Within r2SCAN meta-GGA, Ag2 Pt1 Zn1 (P-6m2) (lattice fixed to that of PtAuAg2) is found to have a mean nearest-neighbor separation of 2.839 Å and an average distance from the Zn site to its 12 nearest neighbors of 2.841 Å.
Br5 H2 In1 (P1) (lattice fixed to that of H2GaBr5) was studied in r²SCAN+D3(BJ), where its mean nearest-neighbor separation equals 1.918 Å and its average distance from the In site to its 4 nearest neighbors equals 2.536 Å.
Within r2SCAN meta-GGA, Ti2CuGe (P4/mmm) (on the lattice of Ti2CuSn) is found to have a mean nearest-neighbor separation of 2.808 Å and an average distance from the Ge site to its 12 nearest neighbors of 2.854 Å.
Within r2SCAN meta-GGA, In3Ga5As8 (R3m) (on the lattice of In3Ga5P8) is found to have a mean nearest-neighbor separation of 2.398 Å and an average distance from the As site to its 4 nearest neighbors of 2.439 Å.